Crystal  Symmetry  System  Functional  Remark  Result
scandium zirconium nitride Sc₄ZrN₅  I4/m  -  PET-OMAD-S (machine-learned potential)  -  softest optical mode frequency at q = 0 (negative if unstable) 232.1 cm-1
SnHg₂Cu₄GeO₈  Amm2  -  MACE-MPA-0 (machine-learned potential)  -  formation enthalpy -0.84 eV/atom
HgCu₂GeTe₄  Ama2  -  HSE06  doubtful: it includes the strain energy of another functional's geometry  formation enthalpy -0.15 eV/atom
MnFe₃Co₂Ni₂ intermetallic  Amm2  at 15 GPa  PBEsol  -  V/N 10.0 A^3/atom
silver cobalt rhodium fluoride AgCoRhF₆  P312  -  rSCAN  doubtful: it includes the strain energy of another functional's geometry  formation enthalpy -1.76 eV/atom
NbW₈ intermetallic  I4/mmm  +1.5% biaxial strain in the (001) plane  r²SCAN  -  density of electronic states g(E) within roughly 0.2 eV on either side of the Fermi level 0.369 states/eV per atom; strain energy E_s 12.11 meV atom⁻¹; mean in-plane stress σ_∥ (positive = tensile) 8.044 GPa
hafnium tungsten zirconium carbide HfWZr₂C₄  R3̄m  -  r²SCAN  -  V/N 12.1 A^3/atom
palladium nickel silicide PdNiSi  P4/nmm  -  HSE06  without LO-TO splitting  maximum zone-center phonon frequency (no LO-TO splitting) 439 cm-1
sodium beryllium zinc phosphide NaBe₂Zn₂P₃  R3m  R3m order with 67% unlike pairs  HLE16  -  harmonic mean of the directional hole effective masses 0.420 m₀; median optical transition energy 4.975 eV
InV₄C₂As  P6̄m2  -  PBEsol  -  elastic stiffness coefficient c33 319.3 GPa; elastic stiffness coefficient c44 141.1 GPa; ν_H 0.239; isotropic aggregate V_P 7.019 km/s; transverse wave speed c_T in a polycrystalline solid 4.109 km/s; Θ_D (elastic) 588.5 K
CdI2-type hafnium(IV) sulfide  -  -1% uniaxial strain along [0001]  HSE12  -  theoretical minimum direct energy gap 3.122 eV; harmonic mean of the directional hole effective masses 0.773 m₀
titanium niobium molybdenum sulfide TiNb₂MoS₈  Imm2  -  r2SCAN+D3(BJ)  -  V/N 19.0 A^3/atom